Simulation summary

PBE predicts that Zn4Se3O in P-43m has a ΔH$_{mix}$ relative to ZnSe (F$\bar{4}$3m) and ZnO (F$\bar{4}$3m) of 109.3 meV/atom.